Calculated properties

1. NiPt [P4/nmm, tetragonal]: DFT-r2SCAN permittivity at 633 nm (ε1) -17, permittivity at 633 nm (ε2) 19
2. BaZn2Sn2 [I4/mmm, tetragonal]: DFT-r2SCAN permittivity at 633 nm (ε1) -2.2, permittivity at 633 nm (ε2) 20
3. Cs5Pb2S4 [C2/m]: r2SCAN+rVV10 permittivity at 633 nm (ε1) 4.4, permittivity at 633 nm (ε2) 2.2
4. ZrBeGe [P63/mmc, hexagonal]: DFT-r2SCAN permittivity at 633 nm (ε1) 3.3, permittivity at 633 nm (ε2) 21
5. MgCo4Al8 [I4/mmm, tetragonal]: DFT-r2SCAN permittivity at 633 nm (ε1) -1.2, permittivity at 633 nm (ε2) 11
6. RuPdAl2 [P4/mmm, tetragonal]: DFT-r2SCAN permittivity at 633 nm (ε1) -0.59, permittivity at 633 nm (ε2) 17
7. LaNiPdGa [P-3m1, trigonal]: DFT-r2SCAN permittivity at 633 nm (ε1) -0.22, permittivity at 633 nm (ε2) 13
8. AgZn14Al [Amm2, orthorhombic]: DFT-r2SCAN permittivity at 633 nm (ε1) -33, permittivity at 633 nm (ε2) 50
9. Pd8Si2As [C2/m]: DFT-r2SCAN permittivity at 633 nm (ε1) -0.88, permittivity at 633 nm (ε2) 18
10. Gd5Ga3 [P4/ncc]: DFT-r2SCAN permittivity at 633 nm (ε1) -2.4, permittivity at 633 nm (ε2) 15
11. Cu2Zn7Ga2 [C2/m]: DFT-r2SCAN permittivity at 633 nm (ε1) -25, permittivity at 633 nm (ε2) 34
12. Ca4IrPt [C2/c, monoclinic]: DFT-r2SCAN permittivity at 633 nm (ε1) -2.3, permittivity at 633 nm (ε2) 12
13. SnIrSe3 [P21/m]: r2SCAN+rVV10 permittivity at 633 nm (ε1) 9.6, permittivity at 633 nm (ε2) 15
14. TiCuGaSi [P4/nmm, tetragonal]: DFT-r2SCAN permittivity at 633 nm (ε1) 4.3, permittivity at 633 nm (ε2) 16
15. Ta4CoAs [P4/mcc, tetragonal]: DFT-r2SCAN permittivity at 633 nm (ε1) 7.8, permittivity at 633 nm (ε2) 29
16. Ti2ZnN MAX phase: DFT-r2SCAN permittivity at 633 nm (ε1) -0.20, permittivity at 633 nm (ε2) 18
17. YNi2As2 [I4/mmm, tetragonal]: DFT-r2SCAN permittivity at 633 nm (ε1) 0.10, permittivity at 633 nm (ε2) 15
18. YMgAl [P-62m, hexagonal]: DFT-r2SCAN permittivity at 633 nm (ε1) -5.6, permittivity at 633 nm (ε2) 23
19. B31 RhGe: DFT-r2SCAN permittivity at 633 nm (ε1) 13, permittivity at 633 nm (ε2) 20
20. Sc2Cu2Ag [P4/mbm, tetragonal]: DFT-r2SCAN permittivity at 633 nm (ε1) -5.7, permittivity at 633 nm (ε2) 9.1
21. Nd3Pt4 [R-3, rhombohedral]: DFT-r2SCAN permittivity at 633 nm (ε1) 1.8, permittivity at 633 nm (ε2) 24
22. RhPdCuSn [F-43m, cubic]: DFT-r2SCAN permittivity at 633 nm (ε1) -5.1, permittivity at 633 nm (ε2) 14
23. Sc8SbAs3Te4 [R-3m, rhombohedral]: DFT-r2SCAN permittivity at 633 nm (ε1) 6.7, permittivity at 633 nm (ε2) 8.4
24. Cu3Ag [C2/m, monoclinic]: DFT-r2SCAN permittivity at 633 nm (ε1) -10, permittivity at 633 nm (ε2) 6.1
25. BaMg3Au [P21/m, monoclinic]: DFT-r2SCAN permittivity at 633 nm (ε1) -14, permittivity at 633 nm (ε2) 15
26. Cu3Au2Ga [Cmmm, orthorhombic]: DFT-r2SCAN permittivity at 633 nm (ε1) -14, permittivity at 633 nm (ε2) 7.0
27. La4Ru3C5 [C2/m]: DFT-r2SCAN permittivity at 633 nm (ε1) 3.8, permittivity at 633 nm (ε2) 15
28. LaIn2Ge [P4/mmm, tetragonal]: DFT-r2SCAN permittivity at 633 nm (ε1) -17, permittivity at 633 nm (ε2) 22
29. LaAuSn2 [P21/m, monoclinic]: DFT-r2SCAN permittivity at 633 nm (ε1) 2.8, permittivity at 633 nm (ε2) 24
30. CaMg6Zn2 [P4/mmm, tetragonal]: DFT-r2SCAN permittivity at 633 nm (ε1) -23, permittivity at 633 nm (ε2) 16
31. ScMgZr2 [P4mm, tetragonal]: DFT-r2SCAN permittivity at 633 nm (ε1) -6.5, permittivity at 633 nm (ε2) 21
32. NiRh2Ir2 [Immm, orthorhombic]: DFT-r2SCAN permittivity at 633 nm (ε1) -31, permittivity at 633 nm (ε2) 38